First-principles data

compound	space group	system	theory	result
ZnBe2Te3	Imm2	temperature: 300	DFT-r2SCAN	lattice contribution to the thermal conductivity at 300 K, maximized over direction (Boltzmann equation, r2SCAN functional) 24.34 W m-1 K-1; mean κ_lat at 300 K with no phonon–isotope scattering (r2SCAN phonon BTE) 22.80 W m-1 K-1; four-phonon contribution to the total scattering rate of heat-carrying phonons at 300 K (BTE, r2SCAN) 7.8 %; r2SCAN BTE mean free path Λ_50 at 50% thermal conductivity accumulation at 300 K 153.8 nm; κ_ph,a (300 K, r2SCAN BTE) 18.23 W m-1 K-1; phonon thermal conductivity along b at 300 K from r²SCAN Boltzmann transport calculations 24.34 W m-1 K-1
Ga4Sb3As	P-43m	-	r2SCAN+rVV10	lattice contribution to the thermal conductivity at 300 K, maximized over direction (Boltzmann equation, r2SCAN functional) 25.83 W m-1 K-1
Cu4TiTe4	I-42m	-	DFT-r2SCAN	lattice contribution to the thermal conductivity at 300 K, maximized over direction (Boltzmann equation, r2SCAN functional) 3.98 W m-1 K-1; increase in κ_L from natural abundance to isotopically pure at 300 K in r2SCAN 0.82 %
Ga2GeSe	I-42d	-	DFT-r2SCAN	lattice contribution to the thermal conductivity at 300 K, maximized over direction (Boltzmann equation, r2SCAN functional) 9.93 W m-1 K-1